First-principles data

According to DFT-r2SCAN, Na3AgAl2B2S8 (C2) (remark: doubtful: the cell and its end members may not have kept one structure) has a ΔE_mix vs. I-4 Ag2AlBS4 and I-4 Na2AlBS4 of -0.429 meV atom⁻¹.